{"compound": "MgAlB4", "space_group": "P6/mmm", "system": "Sn substituting for Al, 1 in 4", "method": "revTPSS", "electronic density of states near the Fermi level (within about 0.4 eV) [states/eV per atom]": 0.099}
{"compound": "BaIrGeO6", "space_group": "P312", "system": "(11-20) surface, 10.2 Å film", "method": "DFT (LDA)", "remark": "not the ground state", "electronic density of states near the Fermi level (within about 0.2 eV) [states/eV per atom]": 0.526, "spin polarisation of the electronic states near the Fermi level [%]": 2.90, "largest atomic spin magnetic moment [Bohr magnetons]": 1.154}
{"compound": "(10-10) Bi2AsTe surface", "space_group": "R-3m, No. 166", "system": "d_slab = 6.5 Å", "method": "r2SCAN+SOC", "remark": "doubtful: it includes the strain energy of another functional's geometry", "E_surf [J/m²]": 0.3}
{"compound": "Zr7TiO4", "space_group": "P3m1", "method": "DFT (r2SCAN)", "crystal density [g cm⁻³]": 6.646, "mean nearest-neighbour (NN) spacing [Å]": 2.271, "unit cell dimension a [Å]": 6.478, "c [Å]": 5.158, "average distance from Ti to its 3 nearest neighbors [Å]": 2.201, "average distance from Zr to its 3 nearest neighbors [Å]": 2.316}
{"compound": "(110) Ni2LaGeSb surface", "space_group": "P4/nmm, No. 129", "system": "d_slab = 4.3 Å", "method": "hybrid DFT (HSE06)", "calculated VBM–CBM gap [eV]": 0.0}
{"compound": "Au-Sn compound Au5Sn4", "space_group": "I4/m, No. 87", "system": "(001) surface plane, d_slab = 8.1 Å", "method": "OFR2", "vacuum work function [eV]": 4.4}
{"compound": "Sc2CoAs (scandium cobalt arsenide)", "space_group": "Amm2, No. 38", "method": "r2SCAN+rVV10", "atomic volume [Å^3/atom]": 17}
{"compound": "BaSrLaFeO6", "space_group": "F-43m", "method": "DFT (PBEsol)", "remark": "not the ground state", "atomic volume [Å^3/atom]": 14}